Simulation summary

According to ωB97X-D3(BJ), the gas-phase formation of SiCl3OOH and H2 from SiHCl3 and H2O2 by protonolysis has a Si-O distance (new bond in the first product) of 1.66 Å, a Si-O Mayer bond order (new bond in the first product) of 1.26, a Hirshfeld charge on the Si in the first product of 0.39 e, a H-H distance (new bond in the second product) of 0.76 Å and a H-H Mayer bond order (new bond in the second product) of 1.00.